Relaxed structures from a DFT study of interstitial F in a stack of monoclinic HfO2(010) between TiN(001) electrodes with 7.5 more O per nm²

They can include metastable forms and reference structures, such as a clean host or a free molecule. Learned potentials proposed many of the starting structures, and made any amorphous part.

A periodic cell (FHf56N60O128Ti60), relaxed in r2SCAN:
305
Lattice="10.59 0 0 3.6134 10.0883 0 0.1705 -0.6816 30.7804" pbc="T T T"
Ti 3.844 5.969 0.003
Ti 12.706 8.482 0.009
Ti 3.255 1.72 0.132
N 8.249 7.219 0.105
N 10.053 4.832 0.162
N 5.91 5.492 0.196
N 12.39 6.376 0.223
N 10.674 8.9 0.224
N 9.549 0.368 0.312
N 5.261 1.421 0.322
N 1.185 2.164 0.291
N 7.525 3.097 0.304
N 3.551 3.85 0.267
N 4.22 7.972 0.309
N 6.537 9.697 0.316
Ti 8.294 7.248 2.033
Ti 10.012 4.713 2.094
Ti 9.417 0.496 2.249
N 7.355 0.91 2.221
Ti 7.654 2.98 2.19
N 12.051 4.273 2.241
Ti 5.9 5.543 2.234
Ti 10.628 8.897 2.228
N 0.883 0.046 2.335
Ti 5.295 1.337 2.307
N 3.222 1.744 2.311
Ti 1.133 2.176 2.285
Ti 3.554 3.851 2.33
N 7.973 5.145 2.254
N 3.849 5.947 2.265
Ti 12.37 6.372 2.276
N 10.308 6.808 2.309
N 6.255 7.609 2.341
Ti 4.186 8.044 2.329
N 12.703 8.469 2.288
N 8.596 9.291 2.318
Ti 6.554 9.68 2.293
N 9.696 2.6 2.36
N 5.591 3.447 2.35
N 9.988 4.708 4.321
Ti 8.003 5.114 4.251
N 9.392 0.49 4.434
Ti 7.353 0.915 4.42
N 5.293 1.324 4.438
Ti 3.23 1.744 4.413
N 1.158 2.175 4.429
Ti 9.685 2.657 4.445
N 3.524 3.849 4.432
Ti 12.001 4.301 4.41
N 5.927 5.524 4.412
Ti 3.846 5.948 4.41
N 12.357 6.374 4.433
N 8.286 7.181 4.431
N 4.174 8.038 4.422
Ti 12.66 8.447 4.412
N 10.648 8.886 4.42
Ti 8.628 9.272 4.44
N 6.546 9.718 4.437
Ti 0.844 0.063 4.454
N 7.656 3.037 4.457
Ti 5.634 3.442 4.455
Ti 10.285 6.77 4.451
Ti 6.287 7.6 4.454
F 7.911 5.091 6.35
N 0.865 0.034 6.531
N 3.22 1.755 6.515
N 10.349 6.808 6.458
Ti 4.122 8.035 6.498
N 12.697 8.443 6.528
N 8.615 9.295 6.508
Ti 6.595 9.707 6.537
Ti 9.385 0.456 6.614
Ti 5.248 1.31 6.585
Ti 1.17 2.181 6.569
N 9.693 2.643 6.568
N 5.615 3.465 6.565
Ti 3.494 3.836 6.554
N 12.003 4.268 6.604
Ti 5.773 5.602 6.587
N 3.823 5.951 6.577
Ti 12.337 6.362 6.643
N 6.288 7.61 6.589
N 7.349 0.912 6.658
Ti 7.681 2.836 6.693
Ti 10.662 8.918 6.657
Ti 8.393 7.24 6.974
Ti 10.146 4.531 7.408
N 9.065 5.842 8.391
N 1.276 1.998 8.533
N 5.857 5.632 8.54
Ti 0.885 -0.061 8.589
N 9.428 0.278 8.583
N 5.142 1.448 8.56
N 7.588 3.083 8.647
N 3.548 3.899 8.553
N 4.163 8.025 8.605
N 10.715 8.928 8.641
N 6.453 9.811 8.57
N 12.461 6.343 8.677
Ti 5.555 3.42 8.811
Ti 3.923 5.984 8.814
N 8.121 7.956 8.779
Ti 6.182 7.734 8.976
Ti 7.482 0.871 9.101
Ti 3.093 1.852 9.15
N 10.428 3.926 9.223
Ti 12.663 8.327 9.286
Ti 1.721 4.338 9.505
Ti 8.363 9.801 9.548
Ti 9.773 7.288 9.559
Ti 8.131 4.711 9.777
Ti 10.294 2.012 9.962
O 0.815 0.435 10.458
O 6.363 0.441 10.531
O 5.504 3.353 10.605
O 3.651 0.748 10.748
O 8.619 1.235 10.66
O 2.591 2.99 10.651
O 3.905 5.877 10.763
O 11.331 7.855 10.837
O 6.059 8.029 10.831
O 6.875 5.607 10.929
O 9.335 6.079 10.996
O 13.639 8.399 10.991
O 8.736 8.48 11.025
O 12.019 5.213 11.115
O 8.547 3.748 11.294
O 10.68 2.58 11.612
Hf 5.164 4.816 11.924
Hf 4.797 9.184 11.908
Hf 10.321 4.634 12.098
Hf 10.331 9.216 12.088
Hf 12.882 6.836 12.156
Hf 7.644 7.009 12.22
Hf 3.111 1.944 12.348
Hf 8.479 2.098 12.5
O 1.622 0.743 13.051
O 6.935 0.858 13.108
O 4.535 3.28 13.233
O 6.148 5.949 13.273
O 3.535 5.697 13.408
O 11.402 5.876 13.364
O 3.749 8.233 13.42
O 6.428 8.399 13.401
O 11.741 8.355 13.414
O 1.959 3.217 13.526
O 8.766 5.755 13.536
O 9.091 8.303 13.481
O 4.238 0.807 13.646
O 9.556 0.786 13.634
O 7.188 3.303 13.586
O 9.805 3.367 13.687
Hf 11.149 1.931 14.417
Hf 5.79 1.987 14.435
Hf 5.008 7.026 14.529
Hf 10.271 6.979 14.585
Hf 3.133 4.225 14.884
Hf 7.654 9.284 14.892
Hf 12.957 9.261 14.903
Hf 8.407 4.219 15.007
O 0.458 0.232 15.594
O 5.744 0.269 15.606
O 4.792 5.323 15.648
O 10.038 5.35 15.78
O 4.349 2.851 15.941
O 1.704 2.842 16.002
O 6.989 2.856 16.046
O 3.548 7.877 16.028
O 6.202 7.92 15.97
O 11.502 7.915 15.98
O 9.654 2.836 16.098
O 8.832 7.906 16.055
O 3.082 0.273 16.339
O 8.384 0.269 16.341
O 2.155 5.339 16.265
O 7.416 5.38 16.327
Hf 11.08 4.211 17.083
Hf 5.774 4.255 17.067
Hf 4.977 9.287 17.072
Hf 10.27 9.301 17.065
Hf 3.096 1.978 17.475
Hf 8.393 1.971 17.519
Hf 7.564 7.036 17.522
Hf 12.856 7.006 17.501
O 1.389 0.915 18.179
O 6.68 0.904 18.202
O 11.181 5.934 18.234
O 5.854 5.959 18.225
O 4.517 3.355 18.508
O 3.699 8.401 18.547
O 1.881 3.36 18.615
O 7.166 3.372 18.63
O 9.822 3.363 18.579
O 6.349 8.419 18.607
O 9.003 8.413 18.558
O 11.65 8.4 18.607
O 3.218 5.938 18.931
O 8.509 5.947 18.943
O 4.023 0.916 18.96
O 9.327 0.899 18.973
Hf 5.739 1.976 19.647
Hf 10.215 7.015 19.648
Hf 11.04 1.963 19.654
Hf 4.912 7.021 19.654
Hf 3.144 4.235 20.08
Hf 8.442 4.233 20.09
Hf 7.622 9.287 20.081
Hf 12.911 9.271 20.087
O 0.432 0.239 20.767
O 5.718 0.261 20.777
O 4.844 5.313 20.801
O 10.137 5.315 20.811
O 1.715 2.84 21.127
O 7.005 2.844 21.136
O 6.186 7.884 21.116
O 11.48 7.879 21.127
O 4.36 2.847 21.169
O 9.656 2.833 21.182
O 3.54 7.892 21.218
O 8.836 7.9 21.198
O 3.065 0.244 21.547
O 8.36 0.242 21.548
O 2.196 5.302 21.514
O 7.481 5.311 21.518
Hf 5.795 4.238 22.225
Hf 11.085 4.222 22.218
Hf 4.968 9.269 22.247
Hf 10.259 9.276 22.243
Hf 3.092 1.957 22.651
Hf 8.382 1.952 22.664
Hf 7.571 7.03 22.657
Hf 12.864 7.011 22.67
O 1.372 0.891 23.372
O 6.664 0.888 23.395
O 11.222 5.883 23.447
O 5.919 5.903 23.468
O 1.856 3.326 23.75
O 4.517 3.357 23.675
O 9.807 3.356 23.667
O 6.364 8.409 23.723
O 9.007 8.406 23.729
O 7.141 3.327 23.754
O 3.713 8.405 23.772
O 11.652 8.39 23.751
O 3.298 5.931 24.038
O 8.608 5.926 23.999
O 4.018 0.918 24.127
O 9.298 0.891 24.127
Hf 5.703 1.972 24.84
Hf 10.997 1.962 24.814
Hf 4.945 7.034 24.835
Hf 10.241 7.006 24.802
Hf 8.351 4.272 25.148
Hf 3.077 4.236 25.15
Hf 7.571 9.302 25.283
Hf 12.886 9.27 25.304
O 10.859 0.339 26.041
O 5.586 0.321 26.099
O 9.548 2.954 26.206
O 9.83 5.499 26.244
O 11.532 7.872 26.246
O 6.179 7.998 26.204
O 1.635 2.803 26.319
O 6.903 2.884 26.315
O 4.313 3.015 26.263
O 4.506 5.556 26.274
O 8.855 7.943 26.278
O 12.469 5.256 26.372
O 7.196 5.351 26.371
O 3.577 7.978 26.438
O 2.905 0.388 26.631
O 8.166 0.286 26.668
Hf 10.277 9.114 27.315
Hf 5.025 9.288 27.334
Hf 10.98 4.161 27.496
Hf 8.306 2.075 27.647
Hf 5.705 4.403 27.558
Hf 2.795 6.478 27.696
Hf 8.281 6.519 27.707
Hf 3.164 2.122 27.766
O 10.02 2.619 28.589
O 11.644 5.709 28.614
O 4.913 2.812 28.696
O 6.578 5.921 28.678
O 9.926 7.491 28.721
O 9.219 5.042 28.806
O 0.583 0.276 28.916
O 1.91 3.295 28.884
O 7.245 3.409 28.881
O 4.012 5.353 28.866
O 7.641 8.14 28.865
O 12.961 7.936 29.013
O 5.215 8.158 29.019
O 6.28 -0.158 29.086
O 3.25 0.745 29.162
O 8.489 0.801 29.218
Ti 10.216 1.382 29.997
Ti 10.552 6.113 30.109
Ti 6.387 7.049 30.217
Ti 8.851 8.609 30.175
Ti 5.732 2.837 30.445
Ti 8.179 4.347 30.375
Ti 4.775 9.257 30.528
Ti 7.429 0.294 30.671
Ti 1.709 3.562 30.775

A periodic cell (FHf56N60O128Ti60), relaxed in r2SCAN:
305
Lattice="10.59 0 0 3.6134 10.0883 0 0.1705 -0.6816 30.7804" pbc="T T T"
Ti 3.856 5.971 0.011
Ti 12.715 8.483 0.015
Ti 3.253 1.719 0.132
N 8.254 7.24 0.106
N 10.076 4.834 0.165
N 5.916 5.486 0.197
N 12.4 6.377 0.227
N 10.679 8.893 0.225
N 9.544 0.375 0.317
N 5.263 1.422 0.32
N 1.189 2.165 0.294
N 7.538 3.079 0.301
N 3.555 3.852 0.269
N 4.229 7.976 0.315
N 6.539 9.704 0.319
Ti 8.26 7.221 2.022
Ti 9.972 4.679 2.081
N 7.354 0.913 2.223
Ti 7.648 3.004 2.21
N 12.059 4.272 2.246
N 7.977 5.143 2.206
Ti 5.933 5.531 2.234
Ti 10.624 8.937 2.219
N 0.886 0.046 2.337
Ti 9.425 0.491 2.259
Ti 5.302 1.337 2.295
N 3.226 1.743 2.314
Ti 1.134 2.175 2.288
N 5.593 3.444 2.343
Ti 3.572 3.848 2.329
N 3.867 5.941 2.266
Ti 12.412 6.358 2.27
N 10.306 6.806 2.322
Ti 4.199 8.047 2.339
N 12.706 8.465 2.296
N 8.602 9.296 2.32
Ti 6.562 9.686 2.302
N 9.701 2.604 2.359
N 6.267 7.603 2.351
N 10.009 4.713 4.314
Ti 10.305 6.755 4.261
N 9.395 0.485 4.436
Ti 7.35 0.919 4.42
N 5.297 1.324 4.438
Ti 3.235 1.742 4.414
N 1.163 2.172 4.43
Ti 9.699 2.657 4.44
N 7.657 3.027 4.448
Ti 5.616 3.432 4.442
N 3.523 3.852 4.438
Ti 12.017 4.305 4.418
N 5.935 5.521 4.419
Ti 3.836 5.945 4.415
N 12.354 6.371 4.441
N 4.18 8.034 4.43
Ti 12.652 8.434 4.437
N 10.651 8.879 4.422
N 6.551 9.713 4.444
Ti 0.854 0.058 4.463
Ti 8.012 5.107 4.475
N 8.31 7.191 4.452
Ti 6.299 7.604 4.461
Ti 8.632 9.267 4.452
N 7.971 5.073 6.422
F 10.356 6.886 6.391
N 0.867 0.038 6.54
N 3.22 1.756 6.518
Ti 4.159 8.032 6.509
N 12.675 8.416 6.529
N 8.621 9.296 6.504
Ti 6.599 9.707 6.544
Ti 9.387 0.486 6.615
Ti 5.254 1.345 6.604
Ti 1.156 2.17 6.575
N 9.695 2.577 6.564
Ti 7.657 2.987 6.636
N 5.582 3.443 6.571
Ti 3.52 3.828 6.562
N 11.942 4.299 6.615
Ti 5.907 5.538 6.596
N 3.843 5.935 6.586
N 6.284 7.614 6.616
N 7.333 0.938 6.659
Ti 12.497 6.305 6.689
Ti 10.643 9.078 6.669
Ti 8.251 7.104 7.009
Ti 10.009 4.413 7.371
N 9.197 5.902 8.389
N 1.275 2.031 8.543
Ti 0.887 -0.052 8.594
N 9.418 0.285 8.586
N 5.145 1.455 8.566
N 3.54 3.903 8.562
N 5.866 5.614 8.575
N 4.162 8.035 8.613
N 10.695 8.901 8.598
N 6.452 9.825 8.58
N 7.58 3.079 8.686
N 12.495 6.336 8.656
Ti 3.939 5.97 8.837
N 8.084 7.93 8.803
Ti 5.575 3.438 8.852
Ti 6.169 7.736 9.009
Ti 7.465 0.93 9.094
Ti 3.099 1.863 9.158
N 10.339 3.896 9.222
Ti 12.67 8.349 9.267
Ti 1.679 4.294 9.449
Ti 8.345 9.797 9.543
Ti 9.764 7.316 9.576
Ti 8.183 4.716 9.78
Ti 10.269 2 9.969
O 0.813 0.438 10.459
O 6.361 0.43 10.507
O 2.562 2.992 10.647
O 5.463 3.338 10.639
O 8.597 1.242 10.67
O 3.656 0.761 10.751
O 3.912 5.89 10.785
O 11.332 7.871 10.818
O 6.885 5.603 10.947
O 6.048 8.032 10.855
O 9.337 6.091 11.013
O 13.635 8.406 10.986
O 8.723 8.5 11.039
O 12 5.208 11.062
O 8.534 3.76 11.307
O 10.658 2.575 11.618
Hf 5.176 4.827 11.943
Hf 4.789 9.196 11.921
Hf 10.327 4.635 12.094
Hf 12.885 6.823 12.126
Hf 10.332 9.227 12.087
Hf 7.645 7.011 12.229
Hf 3.115 1.961 12.348
Hf 8.479 2.109 12.509
O 1.623 0.761 13.049
O 6.922 0.873 13.096
O 4.533 3.294 13.251
O 11.406 5.885 13.342
O 6.155 5.957 13.296
O 3.536 5.707 13.408
O 3.744 8.242 13.423
O 6.422 8.411 13.412
O 11.738 8.363 13.41
O 1.956 3.233 13.523
O 8.77 5.764 13.546
O 9.094 8.313 13.485
O 9.552 0.794 13.64
O 7.188 3.312 13.595
O 4.232 0.82 13.654
O 9.808 3.378 13.693
Hf 11.149 1.941 14.419
Hf 5.788 1.996 14.443
Hf 5.005 7.039 14.537
Hf 10.278 6.987 14.578
Hf 3.136 4.232 14.886
Hf 7.655 9.291 14.895
Hf 12.957 9.264 14.903
Hf 8.41 4.23 15.013
O 0.46 0.238 15.593
O 5.747 0.277 15.607
O 4.791 5.333 15.654
O 10.046 5.359 15.778
O 4.351 2.859 15.948
O 1.707 2.85 16.002
O 3.549 7.885 16.033
O 6.204 7.928 15.978
O 11.505 7.922 15.98
O 9.656 2.845 16.103
O 6.99 2.865 16.051
O 8.836 7.913 16.057
O 3.085 0.281 16.344
O 8.386 0.276 16.343
O 2.156 5.347 16.267
O 7.42 5.388 16.336
Hf 11.082 4.219 17.085
Hf 5.776 4.264 17.072
Hf 4.978 9.297 17.075
Hf 10.272 9.307 17.066
Hf 3.098 1.986 17.479
Hf 8.393 1.979 17.522
Hf 7.566 7.046 17.525
Hf 12.856 7.014 17.504
O 1.388 0.925 18.181
O 6.681 0.911 18.205
O 11.181 5.942 18.237
O 5.857 5.968 18.23
O 4.519 3.363 18.513
O 1.883 3.368 18.617
O 7.167 3.379 18.635
O 9.823 3.371 18.583
O 3.7 8.409 18.551
O 6.35 8.428 18.612
O 9.004 8.421 18.561
O 11.65 8.408 18.609
O 3.219 5.946 18.934
O 8.51 5.956 18.947
O 4.023 0.924 18.964
O 9.327 0.908 18.976
Hf 5.74 1.984 19.649
Hf 11.04 1.971 19.656
Hf 4.913 7.03 19.656
Hf 10.216 7.022 19.65
Hf 3.146 4.243 20.082
Hf 8.443 4.241 20.092
Hf 7.623 9.295 20.084
Hf 12.912 9.279 20.089
O 0.432 0.247 20.77
O 5.718 0.269 20.781
O 4.843 5.322 20.805
O 10.138 5.324 20.815
O 1.715 2.848 21.129
O 7.006 2.852 21.139
O 6.186 7.892 21.12
O 11.48 7.887 21.129
O 9.657 2.842 21.185
O 4.36 2.855 21.172
O 3.54 7.901 21.221
O 8.836 7.909 21.201
O 3.065 0.252 21.549
O 2.196 5.311 21.516
O 7.482 5.318 21.522
O 8.36 0.25 21.55
Hf 5.795 4.247 22.227
Hf 11.085 4.23 22.22
Hf 4.968 9.277 22.248
Hf 10.26 9.284 22.245
Hf 3.093 1.964 22.652
Hf 8.382 1.96 22.666
Hf 7.572 7.038 22.659
Hf 12.864 7.018 22.672
O 1.374 0.898 23.375
O 6.666 0.895 23.4
O 5.92 5.91 23.472
O 11.223 5.89 23.451
O 4.517 3.365 23.677
O 9.807 3.364 23.671
O 6.364 8.416 23.725
O 9.007 8.414 23.732
O 1.856 3.333 23.752
O 7.141 3.334 23.758
O 3.713 8.413 23.774
O 11.652 8.397 23.753
O 3.299 5.939 24.04
O 8.608 5.934 24.003
O 4.019 0.925 24.129
O 9.3 0.899 24.126
Hf 5.703 1.98 24.842
Hf 10.997 1.969 24.814
Hf 4.945 7.044 24.837
Hf 10.241 7.014 24.805
Hf 3.077 4.245 25.15
Hf 8.35 4.28 25.151
Hf 7.57 9.309 25.285
Hf 12.885 9.278 25.304
O 10.855 0.348 26.045
O 5.58 0.331 26.104
O 9.547 2.962 26.209
O 11.53 7.882 26.248
O 6.176 8.008 26.207
O 1.633 2.811 26.321
O 6.903 2.893 26.319
O 4.312 3.025 26.264
O 9.83 5.507 26.251
O 4.506 5.566 26.279
O 8.853 7.95 26.281
O 12.471 5.264 26.375
O 7.197 5.358 26.377
O 3.576 7.987 26.441
O 2.901 0.397 26.63
O 8.16 0.298 26.66
Hf 10.275 9.124 27.314
Hf 5.021 9.299 27.336
Hf 10.98 4.166 27.496
Hf 8.307 2.084 27.648
Hf 5.705 4.413 27.564
Hf 2.804 6.481 27.698
Hf 8.285 6.524 27.714
Hf 3.165 2.128 27.764
O 10.02 2.629 28.594
O 11.647 5.714 28.616
O 4.915 2.813 28.695
O 6.579 5.933 28.681
O 9.931 7.498 28.721
O 9.219 5.051 28.824
O 0.585 0.285 28.922
O 1.912 3.3 28.886
O 7.245 3.413 28.89
O 4.019 5.354 28.868
O 7.647 8.152 28.867
O 12.969 7.934 29.02
O 5.215 8.17 29.022
O 6.291 -0.151 29.09
O 3.254 0.75 29.161
O 8.502 0.794 29.204
Ti 10.212 1.392 30.001
Ti 10.555 6.125 30.097
Ti 6.387 7.07 30.213
Ti 8.855 8.62 30.182
Ti 5.735 2.831 30.442
Ti 8.17 4.343 30.402
Ti 4.772 9.269 30.535
Ti 7.448 0.306 30.667
Ti 1.714 3.564 30.776

A periodic cell (FHf56N60O128Ti60), relaxed in r2SCAN:
305
Lattice="10.59 0 0 3.6134 10.0883 0 0.1705 -0.6816 30.7804" pbc="T T T"
Ti 3.848 6.015 0.016
Ti 12.716 8.523 0.004
Ti 3.256 1.775 0.129
N 8.252 7.275 0.118
N 10.059 4.889 0.189
N 5.923 5.535 0.2
N 12.392 6.419 0.222
N 10.674 8.926 0.22
N 9.558 0.407 0.307
N 5.26 1.489 0.317
N 1.184 2.216 0.291
N 7.533 3.137 0.305
N 3.547 3.899 0.267
N 4.22 8.016 0.304
N 6.548 9.739 0.311
Ti 9.98 4.738 2.08
Ti 8.251 7.281 2.058
Ti 9.421 0.539 2.25
N 7.351 0.965 2.203
Ti 7.65 3.062 2.21
N 12.05 4.328 2.25
Ti 5.934 5.578 2.226
Ti 10.616 8.994 2.192
N 0.886 0.103 2.323
Ti 5.306 1.394 2.299
N 3.216 1.802 2.304
Ti 1.127 2.236 2.265
Ti 3.561 3.906 2.332
N 7.98 5.194 2.262
N 3.866 5.99 2.255
Ti 12.402 6.413 2.272
N 10.308 6.851 2.334
N 6.258 7.658 2.32
Ti 4.213 8.094 2.33
N 12.697 8.521 2.282
N 8.603 9.353 2.307
Ti 6.55 9.75 2.281
N 9.7 2.668 2.36
N 5.595 3.499 2.355
Ti 10.311 6.856 4.264
N 9.397 0.539 4.418
Ti 7.347 0.966 4.417
N 5.283 1.385 4.436
Ti 3.226 1.804 4.403
N 1.154 2.236 4.436
Ti 9.688 2.668 4.43
N 7.653 3.08 4.449
N 3.527 3.91 4.425
Ti 12.032 4.351 4.437
N 5.936 5.579 4.412
Ti 3.85 6.003 4.392
N 12.362 6.435 4.425
N 8.299 7.265 4.443
Ti 6.263 7.678 4.426
N 4.168 8.103 4.399
Ti 12.665 8.503 4.419
N 10.646 8.935 4.41
Ti 8.609 9.365 4.426
N 6.542 9.779 4.414
Ti 0.856 0.136 4.451
Ti 5.605 3.479 4.463
N 10.005 4.769 4.46
Ti 8.006 5.157 4.472
F 10.329 6.918 6.422
N 0.87 0.117 6.542
N 3.184 1.827 6.47
N 9.694 2.615 6.521
Ti 3.49 3.894 6.517
N 8.007 5.218 6.517
N 3.873 5.99 6.541
Ti 4.214 8.084 6.467
N 12.674 8.498 6.471
N 8.611 9.366 6.489
Ti 6.563 9.821 6.519
Ti 9.403 0.557 6.587
Ti 5.219 1.368 6.577
Ti 1.15 2.266 6.622
N 5.584 3.481 6.58
N 12 4.378 6.645
Ti 5.903 5.582 6.601
Ti 12.556 6.419 6.6
N 6.231 7.688 6.578
N 7.321 0.961 6.655
Ti 7.652 2.97 6.651
Ti 8.131 7.363 6.675
Ti 10.653 9.127 6.682
Ti 9.927 4.606 6.82
Ti 0.924 -0.081 8.549
N 9.448 0.318 8.574
N 4.93 1.526 8.617
N 7.517 2.901 8.627
N 3.483 4.01 8.602
N 5.852 5.625 8.559
N 10.209 5.571 8.579
N 12.617 6.516 8.567
N 8.165 7.642 8.635
N 4.204 8.083 8.585
N 10.758 8.889 8.579
N 6.467 9.766 8.557
N 1.258 2.266 8.677
Ti 5.532 3.421 8.676
N 9.792 4.3 8.886
Ti 3.908 5.96 8.875
Ti 6.218 7.671 8.933
Ti 11.897 4.58 9.001
Ti 7.527 0.911 9.105
Ti 12.716 8.398 9.235
Ti 3.124 2.156 9.381
Ti 9.81 7.307 9.549
Ti 8.194 9.849 9.597
Ti 10.356 1.895 10.007
Ti 7.829 4.46 9.954
O 0.805 0.411 10.458
O 6.336 0.416 10.47
O 5.985 3.476 10.511
O 8.658 1.145 10.742
O 3.527 0.666 10.838
O 11.91 5.178 10.81
O 3.898 5.931 10.814
O 11.307 7.842 10.826
O 6.077 8.025 10.795
O 9.206 6.006 10.913
O 3.36 3.165 10.965
O 6.776 5.626 10.984
O 13.625 8.401 10.976
O 8.7 8.451 10.973
O 8.57 3.614 11.317
O 10.967 2.775 11.385
Hf 5.066 4.661 11.872
Hf 4.797 9.13 11.915
Hf 10.308 4.648 12.016
Hf 12.881 6.762 12.043
Hf 10.29 9.187 12.052
Hf 7.583 6.983 12.209
Hf 3.092 1.893 12.484
Hf 8.4 1.995 12.57
O 1.506 0.71 13.053
O 6.841 0.814 13.111
O 6.038 5.87 13.229
O 11.364 5.871 13.221
O 4.555 3.234 13.356
O 3.429 5.648 13.442
O 3.718 8.181 13.4
O 11.689 8.336 13.414
O 6.388 8.352 13.402
O 8.729 5.728 13.528
O 9.054 8.274 13.454
O 1.94 3.159 13.612
O 7.178 3.247 13.622
O 9.809 3.289 13.586
O 9.497 0.748 13.685
O 4.197 0.763 13.728
Hf 5.774 1.948 14.514
Hf 11.105 1.9 14.488
Hf 4.97 6.957 14.509
Hf 10.269 6.961 14.536
Hf 3.142 4.183 14.923
Hf 7.637 9.209 14.921
Hf 12.938 9.181 14.905
Hf 8.428 4.193 14.982
O 0.438 0.173 15.61
O 5.727 0.202 15.635
O 4.802 5.274 15.665
O 10.096 5.289 15.701
O 4.356 2.798 15.999
O 3.538 7.819 16.034
O 8.839 7.831 16.042
O 6.192 7.859 15.962
O 11.495 7.857 15.973
O 1.698 2.792 16.053
O 6.995 2.81 16.067
O 9.656 2.792 16.064
O 8.38 0.215 16.349
O 2.165 5.293 16.3
O 7.45 5.317 16.342
O 3.077 0.216 16.364
Hf 5.782 4.212 17.092
Hf 11.08 4.184 17.09
Hf 4.972 9.238 17.078
Hf 10.274 9.249 17.078
Hf 3.088 1.931 17.504
Hf 8.39 1.926 17.518
Hf 7.561 6.99 17.525
Hf 12.854 6.969 17.515
O 1.382 0.867 18.196
O 6.683 0.864 18.21
O 5.855 5.921 18.231
O 11.161 5.907 18.229
O 4.516 3.324 18.534
O 1.874 3.325 18.635
O 7.166 3.331 18.64
O 9.813 3.325 18.563
O 3.695 8.365 18.555
O 6.347 8.376 18.613
O 8.994 8.375 18.556
O 11.647 8.363 18.616
O 3.211 5.906 18.945
O 4.025 0.878 18.976
O 9.323 0.867 18.979
O 8.504 5.914 18.952
Hf 5.74 1.942 19.659
Hf 11.035 1.934 19.661
Hf 4.909 6.991 19.664
Hf 10.209 6.987 19.66
Hf 3.142 4.203 20.095
Hf 8.437 4.202 20.098
Hf 12.908 9.243 20.098
Hf 7.615 9.252 20.092
O 0.425 0.215 20.778
O 5.714 0.228 20.785
O 4.842 5.287 20.81
O 10.138 5.285 20.81
O 1.71 2.815 21.138
O 7.002 2.82 21.144
O 6.181 7.86 21.124
O 11.475 7.857 21.134
O 4.36 2.817 21.18
O 9.654 2.808 21.182
O 3.539 7.867 21.224
O 8.834 7.87 21.202
O 2.195 5.281 21.524
O 7.483 5.286 21.525
O 3.063 0.221 21.553
O 8.358 0.221 21.555
Hf 5.794 4.218 22.235
Hf 11.084 4.204 22.226
Hf 4.966 9.252 22.257
Hf 10.258 9.258 22.255
Hf 3.089 1.937 22.66
Hf 8.378 1.934 22.671
Hf 7.569 7.01 22.666
Hf 12.861 6.993 22.678
O 1.37 0.875 23.381
O 6.663 0.874 23.402
O 5.919 5.886 23.475
O 11.218 5.869 23.454
O 4.512 3.346 23.68
O 9.801 3.344 23.669
O 6.364 8.393 23.728
O 9.004 8.393 23.732
O 1.853 3.312 23.756
O 7.14 3.313 23.76
O 3.71 8.395 23.776
O 11.652 8.376 23.758
O 3.301 5.92 24.038
O 8.609 5.916 24.006
O 4.02 0.904 24.129
O 9.297 0.88 24.129
Hf 5.7 1.967 24.849
Hf 10.992 1.957 24.82
Hf 4.944 7.028 24.841
Hf 10.242 7 24.813
Hf 3.072 4.232 25.155
Hf 8.341 4.267 25.157
Hf 7.57 9.296 25.29
Hf 12.882 9.267 25.313
O 10.851 0.339 26.046
O 5.58 0.323 26.108
O 9.543 2.953 26.209
O 6.177 7.996 26.21
O 1.625 2.807 26.325
O 6.897 2.89 26.318
O 4.307 3.009 26.26
O 9.824 5.499 26.253
O 4.502 5.553 26.272
O 8.859 7.946 26.28
O 11.53 7.875 26.255
O 12.466 5.261 26.374
O 7.196 5.357 26.38
O 3.578 7.976 26.437
O 2.901 0.39 26.63
O 8.163 0.295 26.67
Hf 10.277 9.126 27.326
Hf 5.021 9.293 27.335
Hf 10.973 4.174 27.5
Hf 5.697 4.426 27.574
Hf 8.298 2.091 27.654
Hf 2.786 6.488 27.702
Hf 8.277 6.532 27.715
Hf 3.157 2.13 27.762
O 10.006 2.656 28.602
O 11.635 5.724 28.617
O 4.899 2.834 28.698
O 6.575 5.947 28.684
O 9.925 7.511 28.722
O 9.211 5.071 28.829
O 0.595 0.309 28.908
O 1.911 3.318 28.882
O 7.233 3.432 28.882
O 4.016 5.38 28.866
O 7.643 8.166 28.862
O 12.957 7.96 29.004
O 5.221 8.186 29.022
O 6.275 -0.132 29.091
O 3.25 0.767 29.165
O 8.488 0.821 29.216
Ti 10.219 1.4 29.993
Ti 10.547 6.159 30.109
Ti 6.391 7.085 30.227
Ti 8.839 8.64 30.182
Ti 5.725 2.867 30.445
Ti 8.152 4.381 30.391
Ti 4.784 9.291 30.531
Ti 7.423 0.356 30.68
Ti 1.719 3.611 30.762
